Calculated properties

When monoclinic Ba2P7I (P2_1/m) is calculated with diffusion Monte Carlo on cohesion (with LDA's fixed nodes), the DMC atomization energy per atom is 3.69 eV/atom.

We ran diffusion Monte Carlo on cohesion (with LDA's fixed nodes) on monoclinic B8O (Cm) and found that its DMC atomization energy per atom is 6.19 eV/atom.

We ran diffusion Monte Carlo on cohesion (with LDA's fixed nodes) on tetragonal tristrontium aluminate (Sr3Al2O6) (I4/mmm) and found that its DMC atomization energy per atom is 5.839 eV/atom.

We ran diffusion Monte Carlo on cohesion (with LDA's fixed nodes) on Ca2ZrF8 (I-42m) and found that its DMC atomization energy per atom is 5.65 eV/atom.